DFT results

beta-Ga2O3, defect pair of chlorine replacing oxygen and magnesium replacing gallium, charge 0, on the Ga site with 6 O at 1.94 to 2.07 Å and the O site with 3 Ga at 1.84 to 1.94 Å, atom: Ga with 3 O at 1.80 to 1.82 Å and 1 Cl at 2.24 Å, 2.2 Å from the defect; HSE06 ΔSCF on r2SCAN geometries (remark: such values missed their lab check, which had only other elements); gallium 2p core-electron binding energy minus its value at the same site in the defect-free lattice: 0.65 eV; Ga 2p core-level binding energy shift relative to the average over Ga sites in the perfect crystal: 0.70 eV